According to HSE06-D3(BJ)//r²SCAN+rVV10, the etch step (*N)2(*NH)GeF + HF(g) + H2O(g) → (*N)2GeF2···*NH2 + H2O(g) (HF adding across the Ge-N back bond (to *NH), with H2O as the proton's relay; Ge in place of the reacting Si atom) on (0001) surface of β-Si3N4 terminated by NH2 (6.0 nm⁻²) and NH (6.0 nm⁻²) (1.50 nm² surface cell) (remark: not checked against measurements; a proton is already shared or passed in the adsorbed state) has a co-adsorption energy of the two reactant molecules (negative if bound) of -1.21 eV.
According to rev-vdW-DF2//r²SCAN+rVV10, the etch step (*O)SiF3 + HF(g) + H2O(g) → *OH + H2O(g) + SiF4(g) (HF breaking the last Si-O back bond, with H2O as the proton's relay; once the site has reacted with 2 HF) on amorphous SiO2 with 1.4 × 10¹⁴ free OH groups/cm² (Si site, reactant r(Si-F) = 1.56, 1.57, 1.58 Å and r(Si-O) = 1.59 Å, rupture of the 1.59 Å bond, A_cell = 1.45 nm²) (remark: not checked against measurements; one patch of a glass that a learned potential made; one site of one small amorphous model; the surface is metastable, as it has a lower form) has a co-adsorption energy of the two reactant molecules (negative if bound) of -1.23 eV, a ΔE_rxn with reactants and products at infinite separation of -0.03 eV, a reaction energy before product desorption (relative to isolated reactants) of -1.09 eV and a desorption energy E_des of both gas-phase products of 1.06 eV.
At the rev-vdW-DF2//r²SCAN+rVV10 level, the etch step *Ga + *NH + HF(g) + NH3(g) → *Ga-F + *NH-H + NH3(g) (HF splitting its H-F bond over Ga and NH, with NH3 as the proton's relay) on NH2/H-terminated GaN(10-10) (one NH2 per surface Ga, one H per surface N) (0.99 nm² surface cell) (remark: not checked against measurements) shows a co-adsorption energy of the two reactant molecules (negative if bound) of -1.06 eV.
At the RPBE//r²SCAN+rVV10 level, the etch step (*Ge)GeBr3 + HF(g) + H2O(g) → *GeH + GeBr3F(g) + H2O(g) (HF breaking the last Ge-Ge back bond, with H2O as the proton's relay) on Ge(111) with a single hydrogen atom chemisorbed on each first-layer germanium atom (1.25 nm² surface cell) (remark: not checked against measurements) shows a co-adsorption energy of the two reactant molecules (negative if bound) of -0.27 eV, a ΔE_rxn with reactants and products at infinite separation of -0.09 eV, a reaction energy before product desorption (relative to isolated reactants) of 0.15 eV and a desorption energy E_des of both gas-phase products of -0.24 eV.
At the RPBE//r²SCAN+rVV10 level, the etch step (*NH)2(*O)SiF + HF(g) + H2O(g) → (*NH)2SiF2 + *OH + H2O(g) (HF breaking the Si-O back bond, with H2O as the proton's relay) on amorphous Si2N2O surface with 1.7 NH2/nm², 3.4 OH/nm² and 3.4 NH/nm² (1.18 nm² cell, at the silicon atom that initially has bonds of 1.59 Å to fluorine, 1.64 Å to oxygen and 1.69 and 1.71 Å to nitrogen and loses the 1.64 Å bond) (remark: not checked against measurements; a proton is already shared or passed in the adsorbed state; one patch of a glass that a learned potential made; one site of one small amorphous model; the surface is metastable, as it has a lower form) shows a co-adsorption energy of the two reactant molecules (negative if bound) of -0.78 eV.
At the rev-vdW-DF2//r²SCAN+rVV10 level, the etch step *Zr + *OH + HF(g) + NH3(g) → *Zr-F + H2O(g) + NH3(g) (HF turning OH into H2O, with NH3 as the proton's relay) on hydroxylated ZrO2(-111) (monoclinic) bearing 2.3 terminal OH/nm², 2.3 bridging OH/nm² and 2.3 H2O/nm² (1.33 nm² surface cell) (remark: not checked against measurements) shows a co-adsorption energy of the two reactant molecules (negative if bound) of -2.02 eV, a ΔE_rxn with reactants and products at infinite separation of -0.23 eV and a ΔE_rxn (separated reactants → separated products, best site found) of -0.47 eV.
According to HSE06-D3(BJ)//r²SCAN+rVV10, the etch step *InF3 + *O + HF(g) + HF(g) → *InF3-F + *O-H + HF(g) (HF splitting its H-F bond over InF3 and O, with a second HF as the proton's relay) on bixbyite In2O3(111) fluorinated to 10.1 F nm⁻² (at a site with one In that starts bonded to O at 2.09, O at 2.17, O at 2.29, F at 2.11, F at 2.16 and F at 2.24 Å, 1.78 nm² cell) (remark: not checked against measurements; the surface has many forms, and lower ones may exist) has a co-adsorption energy of the two reactant molecules (negative if bound) of -1.25 eV.
According to HSE06-D3(BJ)//r²SCAN+rVV10 with a CCSD(T) cluster correction, the etch step (*Si)2(*SiBr)SiBr + H2O(g) + H2O(g) → (*Si)2(*SiBr)Si(OH) + HBr(g) + H2O(g) (H2O replacing Br, with a second H2O as the proton's relay) on Si(100)-(2×1), with one Br on each dimer atom (1.18 nm² cell) (remark: not checked against measurements) has a co-adsorption energy of the two reactant molecules (negative if bound) of -0.51 eV, a ΔE_rxn with reactants and products at infinite separation of 0.22 eV, a reaction energy before product desorption (relative to isolated reactants) of -0.35 eV and a desorption energy E_des of both gas-phase products of 0.57 eV.